With HSE06 on r2SCAN geometries, we obtain for an O atom (bonded to 2 In and 1 Zn at 1.92 to 2.20 Å) in amorphous In-Zn-O with In:Zn = 5:1 (defect-free, quenched sample 3) (remark: such values missed their lab check; a learned potential made the glass) an oxygen-17 quadrupolar coupling C_Q of 3.17 MHz.
With HSE06 on r2SCAN geometries, we obtain for an O atom (bonded to 1 In and 2 Ga; 3.40 Å from the defect) at an O vacancy (charge 0; the missing O was bonded to 1 In and 2 Ga; nearest metals Ga at 1.6 Å, In at 1.7 Å, Ga at 2.8 Å, Ga at 3.2 Å and Ga at 3.6 Å) in a-In–Ga–Zn–O with cation ratio In:Ga:Zn = 2:3:1 (remark: such values missed their lab check; a learned potential made the glass; includes a lasting rearrangement of the glass) an oxygen-17 quadrupolar coupling C_Q of 4.52 MHz.
With r2SCAN meta-GGA, we obtain for an O atom (bonded to 2 In and 1 Ga; 2.91 Å from the defect) at interstitial H (charge -1; as H on metal; nearest metals In at 1.8 Å, In at 2.0 Å, Ga at 2.4 Å, Ga at 3.3 Å and Ga at 3.6 Å) in amorphous In-Ga-O with In:Ga = 2:1 (remark: such values missed their lab check; a learned potential made the glass; usually not the lowest form at this charge) an oxygen-17 quadrupolar coupling C_Q of 5.32 MHz and an EFG tensor asymmetry of 0.25.
With r2SCAN meta-GGA, we obtain for an O atom (bonded to 3 Ga; 1.93 Å from the defect) at an O vacancy holding two H (charge +2; as one H on metal and a hydroxyl; the missing O was bonded to 2 Ga and 1 Zn; nearest metals Ga at 1.8 Å, Ga at 1.9 Å, Zn at 2.6 Å, Ga at 2.9 Å and Ga at 3.7 Å) in amorphous In-Ga-Zn oxide (In:Ga:Zn = 1:4:1) (remark: such values missed their lab check; a learned potential made the glass) an oxygen-17 quadrupolar coupling C_Q of 5.03 MHz and an EFG tensor asymmetry of 0.64.
With HSE06 on r2SCAN geometries, we obtain for an O atom (bonded to 3 Ga at 1.85 to 2.05 Å) in a-In–Ga–Zn–O with cation ratio In:Ga:Zn = 1:2:1 (defect-free, quenched sample 8) (remark: such values missed their lab check; a learned potential made the glass) an oxygen-17 quadrupolar coupling C_Q of 6.11 MHz.
With r2SCAN meta-GGA, we obtain for an O atom (bonded to 3 Ga at 1.88 to 1.98 Å) in amorphous In-Ga-O with In:Ga = 1:5 (defect-free, quenched sample 7) (remark: such values missed their lab check; a learned potential made the glass) an oxygen-17 quadrupolar coupling C_Q of 4.03 MHz and an EFG tensor asymmetry of 0.60.
Calculations on an O atom (bonded to 1 In, 1 Ga and 2 Zn; 3.13 Å from the defect) at an O vacancy holding two H (charge +2; as one H on metal and a hydroxyl; the missing O was bonded to 3 In and 1 Zn; nearest metals In at 2.0 Å, Zn at 2.3 Å, In at 2.4 Å, In at 2.8 Å and Zn at 2.8 Å) in a-In–Ga–Zn–O with cation ratio In:Ga:Zn = 2:1:3 with HSE06 on r2SCAN geometries (remark: such values missed their lab check; a learned potential made the glass) yield an oxygen-17 quadrupolar coupling C_Q of 2.67 MHz.
With LAK on r2SCAN geometries, we obtain for an O atom (of a hydroxyl; neighbours Ga at 1.89 Å (which has 5 O), Ga at 1.99 Å (4 O); H at 0.987 Å; 0.99 Å from the defect) at interstitial H (charge -1; as a hydroxyl; nearest metals Ga at 2.4 Å, Ga at 2.5 Å, Ga at 2.7 Å, Ga at 2.7 Å and Ga at 2.8 Å) in amorphous Ga2O3 (remark: such values missed their lab check; a learned potential made the glass; metals trap two of the electrons; the sign means little, as η is near 1) an oxygen-17 quadrupolar coupling C_Q of -5.30 MHz and an EFG tensor asymmetry of 0.78.
Calculations on an O atom (bonded to 3 In and 1 Zn; 3.55 Å from the defect) at interstitial H (charge -1; as H on metal; nearest metals In at 1.9 Å, In at 2.0 Å, Zn at 2.9 Å, In at 3.1 Å and In at 3.1 Å) in amorphous In-Zn-O with In:Zn = 2:1 with LAK on r2SCAN geometries (remark: such values missed their lab check; a learned potential made the glass; usually not the lowest form at this charge) yield an oxygen-17 quadrupolar coupling C_Q of -1.65 MHz.
Calculations on an O atom (bonded to 2 In and 2 Zn; 3.48 Å from the defect) at an O vacancy holding one H (charge +1; as H on metal; the missing O was bonded to 2 In and 2 Zn; nearest metals Zn at 2.0 Å, In at 2.1 Å, Zn at 2.1 Å, In at 2.5 Å and Zn at 2.9 Å) in amorphous In-Zn oxide (In:Zn = 1:2) with HSE06 on r2SCAN geometries (remark: such values missed their lab check; a learned potential made the glass; the sign means little, as η is near 1) yield an oxygen-17 quadrupolar coupling C_Q of -2.15 MHz.
Calculations on an O atom (bonded to 1 Ga and 3 Zn; 3.28 Å from the defect) at an O vacancy (charge +2; the missing O was bonded to 1 Ga and 3 Zn; nearest metals Ga at 2.1 Å, Zn at 2.4 Å, Zn at 2.4 Å, Zn at 2.6 Å and Zn at 3.3 Å) in amorphous Ga-Zn-O with Ga:Zn = 1:2 with r2SCAN meta-GGA (remark: such values missed their lab check; a learned potential made the glass; includes a lasting rearrangement of the glass) yield an oxygen-17 quadrupolar coupling C_Q of -2.28 MHz and an EFG tensor asymmetry of 0.14.
Calculations on an O atom (bonded to 2 In and 1 Ga; 3.10 Å from the defect) at an O vacancy (charge 0; the missing O was bonded to 1 In and 2 Ga; nearest metals Ga at 1.5 Å, In at 1.5 Å, Ga at 2.5 Å, Ga at 3.3 Å and In at 3.4 Å) in amorphous In-Ga-O with In:Ga = 1:2 with HSE06 on r2SCAN geometries (remark: such values missed their lab check; a learned potential made the glass) yield an oxygen-17 quadrupolar coupling C_Q of 5.34 MHz.